AlN(10-10), with one OH on each top Al and one H on each top N, F atom (in F5W; bonded to W; one of 5 alike) of the adsorbed product of the step O-H* + WF6 → O-WF5* + HF, coverage 1.08 per nm²
functional: r2SCAN ΔSCF on r2SCAN+rVV10 geometries
remark: not checked against measurements; the surface is metastable, as it has a lower form; the product may have lower forms
E$_{B}$(F 1s) − E$_{B}$(F 1s, F bonded to W in WF$_{6}$ gas): -2.47 eV
initial-state term of ΔE$_{B}$(F 1s) relative to F attached to W in WF$_{6}$ gas: -1.20 eV
final-state component ΔE$_{final}$ of the F 1s shift from F bonded to W in WF$_{6}$ gas: -1.27 eV

monoclinic HfO2, technetium substitutional on hafnium, charge +2, spin 1/2, about C1 symmetry, nucleus: Hf with 7 O at 2.04 to 2.25 Å, 3.42 Å from the atom with the most spin
functional: r2SCAN on HSE06 geometries
remark: hardly checked against measurements for such a metal; the isotropic part lacks core polarization
isotropic hyperfine coupling constant of ¹⁷⁷Hf: 20.8 MHz
¹⁷⁷Hf anisotropic hyperfine parameter b (A∥ = a + 2b): 1.68 MHz

gas-phase ligand exchange PtH(CH3)2Cp + BH3 → PtH2(CH3)Cp + BH2CH3
functional: ωB97M-V//ωB97X-D3(BJ)
remark: not checked against measurements
molar reaction enthalpy Δ$_{r}$H at T = 298 K: -78.9 kJ/mol
Gibbs free energy of the products relative to the reactants at 100 °C and 1 bar: -85.6 kJ/mol
Gibbs free energy of the products relative to the reactants at 200 °C and 1 bar: -87.6 kJ/mol
Gibbs free energy of the products relative to the reactants at 300 °C and 1 bar: -89.6 kJ/mol
Gibbs free energy of the products relative to the reactants at 400 °C and 1 bar: -91.6 kJ/mol

rhombohedral LaAlO3 (space group R-3c), Ca on Al's site
functional: r2SCAN with HSE06 band edges + a polaron self-interaction correction
remark: such peaks were too low in GaN; this method missed its lab check on levels
PL band maximum ħω_max for radiative capture of a CBM electron in charge state 0: 3.08 eV

hexagonal lanthanum(III) oxide (space group P$\bar{3}$m1, trigonal), Si$_{La}$-F$_{O}$ pair, charge +1, spin 1/2, on the O site with 6 La at a mean 2.73 Å, about C1 symmetry, nucleus: La with 7 O at 2.40 to 2.86 Å, 3.8 Å from the atom with the most spin
functional: DD-PBE0 on HSE06 geometries
remark: hardly checked against measurements for such a metal; this charge is never the stable one; the cell is far too small for this state; the orbital term is left out, and may be large; the isotropic part lacks core polarization
¹³⁹La Fermi contact hyperfine coupling: 33.5 MHz
b(¹³⁹La) (A∥ = a$_{iso}$ + 2b): 10.9 MHz

(0001)-oriented β-Si$_{3}$N$_{4}$ with 6.0 NH$_{2}$ and 6.0 NH surface species per nm², band of the twist of NH2 bonded to Hf and Si (mixed with the rock of NH2 bonded to Hf and Si; the lower in wavenumber of 2 such; one mode per cell) at the reacting site after the step N-H* + N-HfCl3* → (N)2HfCl2* + HCl (earlier: HfCl4 binds at N-H and loses Cl as HCl), cell area 1.5 nm²
functional: r2SCAN+rVV10
remark: not checked against measurements; the product may have lower forms
integrated IR absorption intensity per cell, polarised along the surface normal: 0.7 km/mol

HfZrO4 (space group Pc), Co on Hf's site, polar orthorhombic phase, Hf and Zr in alternate (001) planes, charge -3, spin 1, about C1 symmetry, nucleus: Hf with 8 O at 2.03 to 2.88 Å, 4.7 Å from the atom with the most spin
functional: PBEsol on HSE06 geometries
remark: hardly checked against measurements for such a metal; the isotropic part lacks core polarization
isotropic hyperfine coupling constant of ¹⁷⁷Hf: -0.91 MHz
¹⁷⁷Hf anisotropic hyperfine parameter b (A∥ = a + 2b): 0.05 MHz

tungsten disilicide (space group I4/mmm, tetragonal), Sb$_{Si}$ center, chemical-potential range limited by precipitation of the pure elements or by vacancies forming spontaneously, without other compounds as competing phases
functional: optB86b-vdW on r2SCAN geometries
remark: not checked against measurements; may not be converged with the cell's size
dissolution energy of Sb from bulk Sb (W-rich): 2.13 eV
dissolution energy of Sb from bulk Sb (Si-rich): 2.59 eV

monoclinic zirconium oxide, Pt$_{Zr}$ center, charge -1, spin 1/2, about C1 symmetry, nucleus: Zr with 7 O at 1.99 to 2.32 Å, 3.97 Å from the atom with the most spin
functional: HSE06
remark: hardly checked against measurements for such a metal; this charge is never the stable one; the isotropic part is numerically unsure by about 3 MHz; the isotropic part lacks core polarization
smallest-magnitude principal value of the ⁹¹Zr hyperfine tensor: -2.72 MHz
⁹¹Zr principal hyperfine coupling constant of intermediate magnitude: -3.90 MHz
largest-magnitude principal value of the ⁹¹Zr hyperfine tensor: -7.15 MHz

α-cristobalite SiO2(101) with 4.9 single silanols per nm², reaction Al-O-H* + SiH(NMe2)3 → Al-O-SiH(NMe2)2* + HNMe2 (next cycle's ligand exchange; following O-H* + AlMe3 → O-AlMe2* + CH4 and then O-AlMe2* + H2O → O-AlMe(OH)* + CH4 and then O-AlMe(OH)* + H2O → O-Al(OH)2* + CH4; the grafted Al is bonded to one O and one OH of the surface), 1.63 nm² cell
functional: rev-vdW-DF2//r2SCAN+rVV10
remark: not checked against measurements; the starting surface has a lower form
adsorption energy prior to reaction (negative values indicate binding): -1.07 eV
reaction energy from separated reactants to separated products: -0.83 eV
energy of the separated products relative to the separated reactants for the best site identified: -1.42 eV
ΔE$_{rxn}$ from separated reactants to products still adsorbed on the surface: -1.24 eV
energy change on desorption of the product molecule (adsorbed → gas): 0.41 eV

*Hf(NH$_{2}$)Br$_{3}$ + *H → *Hf(NH$_{2}$)Br$_{2}$ + *HBr on the mixed Hf/N-terminated HfN(100) surface
functional: harmonic transition-state theory on r2SCAN+rVV10//rev-vdW-DF2
remark: the same calculation in rev-vdW-DF2 missed its lab check on barriers; a lower path, on which other bonds change too, may exist; freeing the products takes more than this barrier; a reactant or product has no intact minimum
log10 of the forward rate constant in s⁻¹ at 200 °C, per site at unit coverages: -24.6
log10 of the forward rate constant in s⁻¹ at 300 °C, per site at unit coverages: -17.9
log10 of the forward rate constant in s⁻¹ at 400 °C, per site at unit coverages: -13.2

W(CO)$_{6}$(g) + 6 HCOOH(g) → W(s) + 6 CO$_{2}$(g) + 6 CO(g) + 6 H$_{2}$(g)
functional: CCSD(T) with measured sublimation enthalpies
ΔH_298K for the reaction: 1.93 eV